Simulation summary

When neutral oxygen at an interstitial site (O(i)) in tetragonal NaAgF4 (space group I4/mcm) (24-site supercell) is calculated with DD-PBE0 (remark: doubtful), the theoretical largest Eg near the Fermi energy is 4.755 eV.